DFT results

Formula	Space group	System	Theory	Formation energy from the elements [eV per atom]	lab value
RaAg2GeS4	I-42m, No. 121	-	HSE06	-0.9	-
Mg15Ti16RuO48	R3, No. 146	-	r2SCAN	-3.2	-
Ac2C3	I-43d, No. 220	-	r2SCAN	-0.1	-
Ni2TiGe	Fm-3m, No. 225	-	r2SCAN	-0.5	-
Hf3Pd3Sb4	I-43d, No. 220	-	r2SCAN	-0.6	-
ScPtP	Pnma, No. 62	-	r2SCAN	-1.4	-
PdGa2	Im-3m	-	r2SCAN	-0.4	-
Ir4Cu4Be8H	Pmm2, No. 25	spin polarization neglected	r2SCAN	-0.4	-
Ti2CO	P4/mmm	-	r2SCAN	-1.9	-
Ca3GeSe2S2	Cmc21, No. 36	-	r2SCAN+rVV10	-1.8	-
pure-silica chabazite (SiO2)	R-3m, No. 166	-	r2SCAN+rVV10	-3.0	SiO2 (α quartz, P3121): formation enthalpy = -910 kJ/mol, or -3.14 eV/atom (298 K)
KFe5Si2O12	C2	-	r2SCAN+U	-2.1	-
RbBa4Nb13O22	I4mm	-	r2SCAN	-2.7	-
Ge3Se5F2	I-4, No. 82	-	HSE06+D3	-0.8	-
AgS2	P-1, No. 2	-	r2SCAN+rVV10	0.0	-
Mo2SbAs3Te4	P3m1, No. 156	-	r2SCAN+rVV10	-0.2	-
ordered Li2SrGe0.8Si0.2O4	P1, No. 1	-	r2SCAN	-2.5	-
Sr3Nb4O12	Im-3, No. 204	-	r2SCAN	-3.1	-
CdTe3	P-3m1	-	r2SCAN+D4	0.0	-
TiTaCr2C3	Cm, No. 8	-	PBEsol	-0.5	-
Li2MgTi3O8	P63mc	-	r2SCAN	-3.1	-
GeTe	P42/ncm	-	r2SCAN	0.0	GeTe (R3m): formation enthalpy = -7.8 kcal/mol (298 K)
Nb15AlC16	Im-3m, No. 229	-	r2SCAN	-0.6	-
Sc4Pt12Be	Im-3m, No. 229	-	r2SCAN	-1.1	-
Na2ThIn2Pb3	Imm2, No. 44	-	r2SCAN+rVV10	-0.3	-
Ni5Cd2GeB2	P4/mbm, No. 127	-	r2SCAN	-0.1	-
Sr2Ir3Ga	R-3m, No. 166	-	r2SCAN	-0.4	-
ScRh5In4	C2/m, No. 12	-	r2SCAN	-0.7	-
Sr3Al2O6	I4/mmm, No. 139	-	r2SCAN	-3.2	Sr3Al2O6 (Pa-3): formation enthalpy = -844.79 kcal/mol, or -3.3303 eV/atom (298 K)
Gd4IrTe3	R-3m, No. 166	-	r2SCAN+rVV10	-1.4	-
BeNiF6	Pbca, No. 61	-	r2SCAN+rVV10	-2.3	-
ZnH(OH)	P3m1, No. 156	-	r2SCAN	-0.7	-